We ran harmonic transition-state theory on r2SCAN+rVV10//rev-vdW-DF2 on the dissociation of adsorbed MoCl₄ into adsorbed MoCl₃ and Cl on NH-precovered Mo(110) (10.7 NH per nm²) (in-plane cell area 1.12 nm²) (remark: the same calculation in rev-vdW-DF2 missed its lab check on clean surfaces' barriers; may be too fast, as any rise to the separated fragments isn't counted) and found that its log10(reaction probability per collision from the gas) at 300 °C, site blocking by the layer ignored is 0.0.
We ran harmonic transition-state theory on rev-vdW-DF2 on the reaction HCOOH* → HCOO* + H* on Rh(111) precovered with 1.3 hfac per nm² (1.57 nm² cell, hfac: hexafluoroacetylacetonate) (remark: this method missed its lab check on clean surfaces' barriers; any barrier to entering the layer is left out) and found that its log10(reaction probability per collision from the gas) at 300 °C, site blocking by the layer ignored is -0.1.
When the reaction Ru(EtCp)2* → Ru(cyclo[C(CH2CH3)CCHCHCH])(EtCp)* + H* on Ru(10-15) precovered with 11.8 H per nm² (in-plane cell area 1.69 nm²) is calculated with harmonic transition-state theory on rev-vdW-DF2 (remark: this method missed its lab check on clean surfaces' barriers; may be too fast, as any rise to the separated fragments isn't counted), the log10(reaction probability per collision from the gas) at 300 °C, site blocking by the layer ignored is 0.0.